Calculated properties

Crystal	Space group	System	Theory	Remark	Isotropic ¹¹B hyperfine coupling constant [MHz]	Axial part b of the boron-11 hyperfine tensor (where A∥ = a + 2b) [MHz]	Nuclear quadrupole coupling constant of ¹¹B [MHz]	N↑ − N↓ in the atom's Voronoi cell [electrons]
BN	F-43m, cubic	defect pair of O replacing N and a B vacancy, charge +1, spin 3/2, about C3v symmetry, nucleus: B with 4 N at 1.56 to 1.57 Å, 3.81 Å from the atom with the most spin, mean of 3 alike	PBEsol on HSE06 geometries	a state with opposed spins is lower; not HSE06's ground state	0.32	0.45	0.08	0.007